Calculated properties

formula & system & method & remark & result \\
\hline
gas-phase dissociative ionization e⁻ + MoEtCl → MoCl + C2H5⁺ + 2 e⁻ & - & B2GP-PLYP-D3(BJ)//ωB97X-D3(BJ) & not checked against measurements & thermodynamic threshold (T = 0 K) 10.62 eV \\
metallic silver & V$_{\mathrm{Ag}}$-mediated Cu$_{\mathrm{Ag}}$ diffusion, path: the lowest for long-range travel & DFT (PBEsol) & a rival form or path lies close; this method missed its lab check & ΔP$_{min}$, lowest principal value of the transition-state elastic dipole tensor less the orientational average of the ground-state one (P > 0 for expansion) 0.0 eV; intermediate principal value of the saddle-point elastic dipole tensor relative to the orientation-averaged ground state (positive = expansive) 1.6 eV; max. principal value of the migration dipole tensor, transition state minus orientational average of the ground state (> 0 for expansion) 5.1 eV \\
amorphous InGaZnO4 (cooled at 3 K/ps) & O atom (bonded to 1 In and 2 Ga; 2.60 Å from the defect) at interstitial H (charge -1; as a hydroxyl; nearest metals Ga at 2.4 Å, In at 2.6 Å, Ga at 2.7 Å, Ga at 2.9 Å and Zn at 3.1 Å) & HSE06 on r2SCAN geometries & such values missed their lab check; a learned potential made the glass; metals trap two of the electrons, and in HSE06 such forms are almost never as stable as charge +1 & C_Q(¹⁷O) 4.55 MHz \\
*SiH$_3$ → *SiH$_2$ + *H on t-MoSi$_2$(112) (tetragonal phase, Si-terminated) & - & rev-vdW-DF2 & this method missed its lab check; the saddle has no imaginary mode on a rigid slab & activation energy from the adsorbed reactant 0.28 eV \\
gaseous SiMe3(NCO) & name: (isocyanato)trimethylsilane & r2SCAN-D4//ωB97X-D3(BJ) & not checked against measurements & vertical ionization energy 9.73 eV; adiabatic ionization energy 9.35 eV \\
isolated neutral Fe–Pd atom pair & lowest electronic state found & scalar-relativistic r2SCAN & - & HOMO eigenvalue at an interatomic distance of 0.3 Å -4.73 eV; HOMO eigenvalue at an interatomic distance of 0.35 Å -4.30 eV; HOMO eigenvalue at an interatomic distance of 0.4 Å -4.87 eV; HOMO eigenvalue at an interatomic distance of 0.45 Å -4.72 eV; HOMO eigenvalue at an interatomic distance of 0.5 Å -4.19 eV; HOMO eigenvalue at an interatomic distance of 0.6 Å -4.42 eV \\
Al$_2$O$_3$ (amorphous) on In$_2$O$_3$(001) (bixbyite) & model's 11 O atoms bonded to two In and one Al in the bixbyite In2O3 in a stack & PBEsol on HSE06 geometries & atoms' shifts narrowly missed their lab check; one small model of the interface & mean initial-state O 1s binding-energy shift (relative to the mean line inside the bixbyite In2O3) -0.63 eV; lowest initial-state O 1s binding-energy shift (relative to the mean line inside the bixbyite In2O3) -0.94 eV; highest initial-state O 1s binding-energy shift (relative to the mean line inside the bixbyite In2O3) -0.19 eV \\
ilmenite-structured NaNbO$_3$ & stress-free & DFT (PBEsol) & not checked against measurements; the ilmenite-type cell's phonons weren't tested & energy with the perovskite phase taken as zero -4.2 meV per formula unit \\